DFT results

Compound, Case, Theory, Remark, Result
bare (110)-oriented molybdenum surface, "ordered monolayer of the carboxylic acid C9H18O2 (R-COOH → RCOO* + ½ H2, R = octyl), packing density 3.58 molecules/nm², 1 per supercell", r2SCAN+rVV10 on rev-vdW-DF2 geometries, "not checked against measurements; a carboxylate has bent over, and binds through its carbon too", "per-molecule reaction energy ΔE_r (from the uncoated surface and gaseous reactant, ΔE_r < 0 favorable) -3.15 eV"
bare (101) surface of anatase TiO2, "ordered monolayer of the carboxylic acid C3H6O2 (R-COOH → RCOO* + H*, R = ethyl, H* on a surface anion), packing density 2.58 molecules/nm², 1 per supercell", optB88-vdW on rev-vdW-DF2 geometries, not checked against measurements, "per-molecule reaction energy ΔE_r (from the uncoated surface and gaseous reactant, ΔE_r < 0 favorable) -1.58 eV"
bare (100)-oriented copper surface, "ordered monolayer of the alkyne C10H18 (R-C≡CH → RCC* + ½ H2, R = octyl), packing density 5.26 molecules/nm², 2 per supercell", BEEF-vdW on rev-vdW-DF2 geometries, not checked against measurements, "per-molecule reaction energy ΔE_r (from the uncoated surface and gaseous reactant, ΔE_r < 0 favorable) -1.04 eV; work function of the bare surface 4.74 eV"
bare TiN(100), "ordered monolayer of the phosphonic acid C8H19O3P (R-PO(OH)2 → RPO3H* + ½ H2, R = octyl), 3.74 molecules per nm², 1 per cell", rev-vdW-DF2, not checked against measurements, "per-molecule reaction energy ΔE_r (from the uncoated surface and gaseous reactant, ΔE_r < 0 favorable) -3.63 eV; area-normalised energy of reaction between the uncoated substrate and the vapour (negative when exothermic) -13.6 eV/nm²; work function of the bare surface 3.20 eV"
bare (0001)-oriented cobalt surface, "ordered monolayer of the phosphonic acid C8H19O3P (R-PO(OH)2 → RPO3H* + ½ H2, R = octyl), packing density 3.81 molecules/nm², 1 per supercell", optB88-vdW on rev-vdW-DF2 geometries, not checked against measurements, "per-molecule reaction energy ΔE_r (from the uncoated surface and gaseous reactant, ΔE_r < 0 favorable) -2.60 eV"
bare W(110), "ordered monolayer of the carboxylic acid C9H18O2 (R-COOH → RCOO* + ½ H2, R = octyl), 3.54 molecules per nm², 1 per cell", rev-vdW-DF2, "not checked against measurements; a carboxylate has bent over, and binds through its carbon too", "per-molecule reaction energy ΔE_r (from the uncoated surface and gaseous reactant, ΔE_r < 0 favorable) -2.88 eV; area-normalised energy of reaction between the uncoated substrate and the vapour (negative when exothermic) -10.2 eV/nm²"
bare α-Al2O3(0001), "ordered monolayer of the phosphonic acid C10H6F17O3P (R-PO(OH)2 → RPO3H* + H*, R = 1H,1H,2H,2H-perfluorodecyl, H* on a surface anion), 2.56 molecules per nm², 1 per cell", r2SCAN+rVV10 on rev-vdW-DF2 geometries, "not checked against measurements; protons moved, so the layer isn't quite the equation's product; includes a rearrangement of the surface", "per-molecule reaction energy ΔE_r (from the uncoated surface and gaseous reactant, ΔE_r < 0 favorable) -5.33 eV"
bare (0001)-oriented ruthenium surface, "ordered monolayer of the phosphonic acid C6H7O3P (R-PO(OH)2 → RPO3* + H2, R = phenyl), packing density 4.54 molecules/nm², 2 per supercell", BEEF-vdW on rev-vdW-DF2 geometries, not checked against measurements, "per-molecule reaction energy ΔE_r (from the uncoated surface and gaseous reactant, ΔE_r < 0 favorable) -1.56 eV; work function of the bare surface 5.23 eV"
"OH-terminated α-cristobalite SiO2(101) (single silanols, 4.9 nm⁻²)", "ordered monolayer of the aminosilane C16H21NSi (O-H* + R-SiMe2(NMe2) → O-SiMe2R* + HNMe2, R = biphenyl-4-yl), packing density 2.45 molecules/nm², 2 per supercell", rev-vdW-DF2, not checked against measurements, "per-molecule reaction energy ΔE_r (from the uncoated surface and gaseous reactant, ΔE_r < 0 favorable) -1.29 eV; area-normalised energy of reaction between the uncoated substrate and the vapour (negative when exothermic) -3.2 eV/nm²"
bare (001) surface of the monoclinic polymorph of WO3, "ordered monolayer of the phosphonic acid C4H11O3P (R-PO(OH)2 → RPO3H* + H*, R = butyl, H* on a surface anion), packing density 1.84 molecules/nm², 1 per supercell", rev-vdW-DF2, "not checked against measurements; protons moved, so the layer isn't quite the equation's product", "per-molecule reaction energy ΔE_r (from the uncoated surface and gaseous reactant, ΔE_r < 0 favorable) -2.36 eV; area-normalised energy of reaction between the uncoated substrate and the vapour (negative when exothermic) -4.4 eV/nm²"
bare (110)-oriented tantalum surface, "ordered monolayer of the phosphonic acid C10H6F17O3P (R-PO(OH)2 → RPO3H* + ½ H2, R = 1H,1H,2H,2H-perfluorodecyl), packing density 3.26 molecules/nm², 1 per supercell", rev-vdW-DF2, not checked against measurements, "per-molecule reaction energy ΔE_r (from the uncoated surface and gaseous reactant, ΔE_r < 0 favorable) -3.47 eV; area-normalised energy of reaction between the uncoated substrate and the vapour (negative when exothermic) -11.3 eV/nm²; work function of the bare surface 4.95 eV"
bare monoclinic HfO2(-111), "ordered monolayer of the alcohol C18H38O (R-OH → RO* + H*, R = octadecyl, H* on a surface anion), 2.29 molecules per nm², 1 per cell", optB88-vdW on rev-vdW-DF2 geometries, not checked against measurements, "per-molecule reaction energy ΔE_r (from the uncoated surface and gaseous reactant, ΔE_r < 0 favorable) -3.65 eV"
bare (-111) surface of the monoclinic polymorph of ZrO2, "ordered monolayer of the thiol C6H6S (R-SH → RS* + H*, R = phenyl, H* on a surface anion), packing density 4.51 molecules/nm², 2 per supercell", r2SCAN+rVV10 on rev-vdW-DF2 geometries, "not checked against measurements; protons moved, so the layer isn't quite the equation's product", "per-molecule reaction energy ΔE_r (from the uncoated surface and gaseous reactant, ΔE_r < 0 favorable) -1.44 eV"
bare wurtzite ZnO(10-10), "ordered monolayer of the phosphonic acid C4H11O3P (R-PO(OH)2 → RPO3H* + H*, R = butyl, H* on a surface anion), packing density 3.98 molecules/nm², 2 per supercell", optB88-vdW on rev-vdW-DF2 geometries, "not checked against measurements; a proton has passed between the heads, so the equation gives their average form", "per-molecule reaction energy ΔE_r (from the uncoated surface and gaseous reactant, ΔE_r < 0 favorable) -3.42 eV"
bare Cu2O(111) surface, "ordered monolayer of the thiol C12H26S (R-SH → RS* + H*, R = dodecyl, H* on a surface anion), packing density 4.84 molecules/nm², 3 per supercell", optB88-vdW on rev-vdW-DF2 geometries, "not checked against measurements; a non-stoichiometric surface may be more stable; the molecules pull a cation off the surface, and may etch it", "per-molecule reaction energy ΔE_r (from the uncoated surface and gaseous reactant, ΔE_r < 0 favorable) -3.01 eV"
bare (111)-oriented gold surface, "ordered monolayer of the thiol C12H26S (R-SH → RS* + ½ H2, R = dodecyl), packing density 5.49 molecules/nm², 2 per supercell", BEEF-vdW on rev-vdW-DF2 geometries, not checked against measurements; without the metal adatoms that real thiolates bind; without the herringbone reconstruction, "per-molecule reaction energy ΔE_r (from the uncoated surface and gaseous reactant, ΔE_r < 0 favorable) -0.50 eV"
bare (111)-oriented rhodium surface, "ordered monolayer of the thiol C18H38S (R-SH → RS* + ½ H2, R = octadecyl), packing density 4.02 molecules/nm², 1 per supercell", BEEF-vdW on rev-vdW-DF2 geometries, not checked against measurements, "per-molecule reaction energy ΔE_r (from the uncoated surface and gaseous reactant, ΔE_r < 0 favorable) -2.67 eV; work function of the bare surface 5.35 eV"
bare (111)-oriented silver surface, "ordered monolayer of the thiol C8H18S (R-SH → RS* + ½ H2, R = octyl), packing density 3.97 molecules/nm², 2 per supercell", optB88-vdW on rev-vdW-DF2 geometries, not checked against measurements; without the metal adatoms that real thiolates bind, "per-molecule reaction energy ΔE_r (from the uncoated surface and gaseous reactant, ΔE_r < 0 favorable) -1.56 eV"
bare (111)-oriented iridium surface, "ordered monolayer of the thiol C4H10S (R-SH → RS* + ½ H2, R = butyl), packing density 3.93 molecules/nm², 1 per supercell", rev-vdW-DF2, not checked against measurements; a thicker slab probably binds a little more strongly, "per-molecule reaction energy ΔE_r (from the uncoated surface and gaseous reactant, ΔE_r < 0 favorable) -2.04 eV; area-normalised energy of reaction between the uncoated substrate and the vapour (negative when exothermic) -8.0 eV/nm²"
"Si(111), with one H on each top Si atom", "ordered monolayer of the alkene C14H12 (Si-H* + R-CH=CH2 → Si-CH2CH2R*, R = biphenyl-4-yl), 5.21 molecules per nm², 2 per cell", BEEF-vdW on rev-vdW-DF2 geometries, not checked against measurements, "per-molecule reaction energy ΔE_r (from the uncoated surface and gaseous reactant, ΔE_r < 0 favorable) -0.92 eV"